Calculated properties

1. bare Ru(0001) slab, reaction Ru(tmm)(CO)3 → C7H5O3Ru* + H* (by C-H scission; Ru(tmm)(CO)3 = tricarbonyl(trimethylenemethane)ruthenium) at a full inhibitor layer of phenylphosphonic acid (bound by PhPO3H2 → PC6H6O3* + ½ H2; 1.9 per nm²), A = 1.57 nm² per cell: r2SCAN+rVV10 (remark: the inhibitors move aside, over an unknown barrier) Bader charge of the reacting Ru atom at the transition state 0.12 e, Bader charge of the reacting C atom at the transition state -0.34 e, Bader charge of the reacting H atom at the transition state 0.00 e